Formula  Symmetry  Case  Method  Remark  Result
Fe2Pd5Au  Pbam  neutral Pd-on-Fe antisite defect, 32-site supercell  MS0  -  mean density of states in a window of roughly ±0.4 eV centred on E_F 0.726 states/eV per atom; spin polarization around the Fermi energy -40.84 %; cell spin magnetic moment 30.71 Bohr magnetons; largest atomic spin magnetic moment 3.495 Bohr magnetons
Cr4Ga  I4/m  V substituting for Cr, 12.5% V  mBEEF  doubtful: the average over energy may be far from the value at the Fermi level itself, and can even change the other way  mean density of states in a window of roughly ±0.4 eV centred on E_F 0.705 states/eV per atom
Fe5Co3  P4/mmm  neutral Co vacancy (site 1 of 2), 32-atom cell  r2SCAN  -  mean density of states in a window of roughly ±0.4 eV centred on E_F 0.371 states/eV per atom; spin polarization around the Fermi energy -30.55 %; cell spin magnetic moment 75.19 Bohr magnetons; largest atomic spin magnetic moment 3.042 Bohr magnetons
Ca2AuZn4Si3  P-4m2  neutral Si vacancy defect (8-fold site), 30-site supercell  r2SCAN+SOC  -  mean density of states in a window of roughly ±0.4 eV centred on E_F 0.297 states/eV per atom